(0001)-oriented α-Al2O3 with its surface hydroxylated to 15.3 bridging OH per nm², surface O atom (bonded to 2 Al, and to Al of the adsorbate; accepting an H bond from O; 0.1 Å above the adsorbate-free surface's top heavy atom) beside the adsorbed product of the step O-H* + AlEt3 → O-AlEt2* + C2H6, surface coverage 0.73 nm⁻² by r2SCAN+rVV10 (remark: the product may have lower forms) → min. O-Al bond distance 1.80 Å, max. O-Al bond distance 1.90 Å, oxygen–aluminum bond distance to the adsorbate 1.78 Å, H-bond distance as acceptor, measured to the H on the donor O 2.26 Å